Simulation summary

Q: What does PBEsol+DMFT at 600 K give for Fe5O8 [F-43m, No. 216] (double counting: following, bands: pbesol, kelvin: 600)?
A: The relative change in resistivity for a tenfold reduction in the assumed scattering rate is 21 %, the S²σ (paramagnetic, DMFT, T = 600 K) is 15.8 μW/(cm K²) and the κ_e(600 K) from paramagnetic DMFT is 1.2 W/m·K.

Q: What does r²SCAN+DMFT at 600 K with a fixed double counting give for C16 Zr2Fe (double counting: fixed, bands: r2scan, kelvin: 600)?
A: The relative change in resistivity for a tenfold reduction in the assumed scattering rate is 57 %.

Task: estimate the PBEsol+DMFT at 600 K result for CuNi6O12 [C2/m, No. 12] (double counting: following, bands: pbesol, kelvin: 600).
Answer: relative change in resistivity for a tenfold reduction in the assumed scattering rate 45 %, S²σ (paramagnetic, DMFT, T = 600 K) 11.7 μW/(cm K²) and κ_e(600 K) from paramagnetic DMFT 3.7 W/m·K

Q: What does r²SCAN+DMFT at 600 K with a fixed double counting give for LuMnGa [Pnma] (double counting: fixed, bands: r2scan, kelvin: 600)?
A: The relative change in resistivity for a tenfold reduction in the assumed scattering rate is 1 %, the S²σ (paramagnetic, DMFT, T = 600 K) is 0.1 μW/(cm K²) and the κ_e(600 K) from paramagnetic DMFT is 6.5 W/m·K.